Simulation summary

r2SCAN gives tetragonal Ag7Al [No. 139] a lattice parameter along the a axis of 4.095 angstrom, a cell parameter along the c axis of 16.19 angstrom, a ρ of 9.569 g/cm³, a mean nearest-neighbor separation of 2.858 angstrom and a smallest interatomic separation of 2.846 angstrom.